At the HSE06 ΔSCF on r2SCAN+rVV10 geometries level, an As atom (bonded to 3 H, and to Al of the surface) of intact adsorbed AsH3 on clean α-Al2O3(0001) (θ = 0.73 nm⁻²) (remark: its lab check passed, but had no case like this; its calibration, in a metal, may not carry over) shows a binding energy Eb of the arsenic 3d5/2 level with respect to the vacuum level of the surface without adsorbates (calibrated to one measured line) of 49.54 eV.
According to r2SCAN ΔSCF on r2SCAN+rVV10 geometries, an As atom (in AsH2; bonded to 2 H, and to Ge of the surface) of reacted AsH3 (split into AsH2 (on Ge) and H (on Ge)) on adsorbate-free Ge(100) with buckled Ge-Ge dimers in a p(2×2) arrangement (θ = 0.78 nm⁻²) (remark: its lab check passed, but had no case like this; its calibration, in a metal, may not carry over; other products may be lower) has a binding energy Eb of the arsenic 3d5/2 level with respect to the vacuum level of the surface without adsorbates (calibrated to one measured line) of 46.08 eV.
At the r2SCAN ΔSCF on r2SCAN+rVV10 geometries level, a surface As atom (bonded to 3 Ga, and to Hf of the adsorbate; 0.3 Å below the adsorbate-free surface's top heavy atom; one of 2 alike) beside the adsorbed product of the step Hf(NMe2)4 → Hf(NMe2)3* + NMe2* on GaAs(110) (clean surface) (θ = 0.74 nm⁻²) (remark: its lab check passed, but had no case like this; its calibration, in a metal, may not carry over; the product may have lower forms) shows a binding energy Eb of the arsenic 3d5/2 level with respect to the vacuum level of the surface without adsorbates (calibrated to one measured line) of 45.65 eV.